DFT results

transition-state theory on r2SCAN+rVV10 predicts that pyridine adsorbed on disordered RuO2 layer on Ru(0001), with 3.8 OH per nm² (a model of ruthenium's native oxide) (1.57 nm² cell) (remark: not checked against measurements; includes a rearrangement of the surface; one patch of a glass that a learned potential made) has an activation energy for molecular desorption from the Arrhenius equation at 250 °C of 1.58 eV, a log10 A (s⁻¹), molecular desorption, 250 °C of 17.3, a log10(k_des/s⁻¹) for molecular desorption at 150 °C of -1.5, a log10(k_des/s⁻¹) for molecular desorption at 250 °C of 2.1, a log10(k_des/s⁻¹) for molecular desorption at 350 °C of 4.5 and a log10(k_des/s⁻¹) for molecular desorption at 450 °C of 6.3.
detailed balance with unit sticking on optB88-vdW//rev-vdW-DF2 gives SiHCl3 adsorbed on the Si/Ti-terminated Ti5Si3(0001) surface (remark: the same calculation in rev-vdW-DF2 missed its lab check on binding energies; the program warned about an electronic state) a base-10 logarithm of the desorption rate constant in s⁻¹ at 200 °C of -10.0, a base-10 logarithm of the desorption rate constant in s⁻¹ at 300 °C of -5.3 and a base-10 logarithm of the desorption rate constant in s⁻¹ at 400 °C of -2.1.
r²SCAN predicts that an O dangling bond (backed by one Si) near the interface of SiO2 on Si(110) (5.8 Å into the amorphous SiO2 from interface 1, Fermi level at the VBM of Si, against H2 molecules) (remark: one site in one model; not checked against measurements) has a formation energy starting from the H-saturated site, charge state q = -1 of 2.42 eV.
r2SCAN with HSE06 band edges + a hydrogenic model with r2SCAN's band mass gives a Sn atom occupying an Al lattice site in CuAu-ordered GaAlAs2 (an ordered alloy) (remark: not converged with the cell's size; this method missed its lab check) a charge-state transition level (+/0) referenced to the VBM of 1.83 eV and a charge-state transition level (+/0) under the CBM of 0.02 eV.
B3LYP-D4/C-PCM with no outer waters gives aqueous [VO2(C3H4O4)(H2O)3]⁺ (distorted octahedral, singlet, ligand bound by 1 carboxyl O, protonated at carboxyl O ×2; ligand, in any protonation state: malonate) a vanadium–carboxyl oxygen bond length of 2.300 Å, a V–O distance (terminal oxo) of 1.604 Å, a minimum V–O(H2O) bond distance of 2.052 Å and a length of the longest vanadium–water bond of 2.234 Å.
r2SCAN-D4//ωB97X-D3(BJ) gives the gas-phase dissociative electron attachment e⁻ + Ir(MeCp)2 → Ir(MeCp) + MeCp⁻ (remark: not checked against measurements) a minimum energy thermochemically required for the reaction at 0 K of 2.94 eV.
r²SCAN predicts that Sn solute at the Σ19 (116)/[1-10] symmetrical tilt grain boundary of bcc Mo (one solute atom per 0.61 nm²) (remark: only its sign was checked against measurements) has a Rice-Wang change in cleavage work per impurity atom (negative when embrittling), impurity at its minimum-energy site on either cleaved surface of -1.71 eV and a change in work of separation per area, solute in the most favourable surface site on either side of the fracture of -0.45 J/m².
scalar-relativistic CCSD(T) predicts that an isolated pair of neutral Ba and Pt atoms (lowest electronic state found, relative to the separate atoms) (remark: not checked against measurements; less sure, as one determinant describes the pair poorly) has an E_int at R = 0.8 Å of 889.7 eV.
r2SCAN molecular dynamics predicts that one impact of a neutral 15 eV He atom on bare W(100) (incident along the normal, on a line that passes 0.53 Å from W at the top and 1.73 Å from W 1.5 Å below the top, slab at 0 K, depths below the host's highest atom, negative above it) (remark: one trajectory, not a mean) has a substrate kinetic energy Ek at 14.3 fs of 0.78 eV, a substrate kinetic energy Ek at 16.9 fs of 0.79 eV, a substrate kinetic energy Ek at 22 fs of 0.76 eV, a substrate kinetic energy Ek at 24.5 fs of 0.74 eV, a substrate kinetic energy Ek at 27 fs of 0.70 eV and a substrate kinetic energy Ek at 32 fs of 0.62 eV.
RPBE gives Au on Co's site in fluorite-type CoSi2 (space group Fm-3m) (remark: not checked against measurements) a relaxation volume ΔV_rel of 12.5 Å³, a dE_f/dε for biaxial strain in the (001) plane, tension positive of -100 meV/% and a strain derivative of the defect formation energy under uniaxial tension along [100] of -31 meV/%.
r²SCAN predicts that tin on the Al sublattice at the Σ3 (112)[1-10] symmetric tilt grain boundary in RuAl with the CsCl structure (1.15 solute atoms per nm²) has a nearest-neighbour Sn–Ru spacing (minimum) of 2.63 Å, a nearest-neighbour Sn–Al spacing (minimum) of 3.04 Å, a Bader partial charge on the Sn solute of 0.58 e and a grain boundary expansion relative to the clean boundary, measured along the boundary normal of 0.05 Å.
transition-state theory on r2SCAN+rVV10 gives the reaction SiH3CH3(g) → SiH2CH3* + H* (dissociative adsorption) at the two atoms of one dimer (bare Si and bare Si) on clean Si(001)-2×1, calculated in a cell of four dimers (1.18 nm² cell) (remark: this method missed its lab check on barriers) a base-10 logarithm of the rate constant (s⁻¹) at 800 °C, with the adsorbed state as the initial state of 10.9 and a base-10 logarithm of the rate constant (s⁻¹) at 1000 °C, with the adsorbed state as the initial state of 11.1.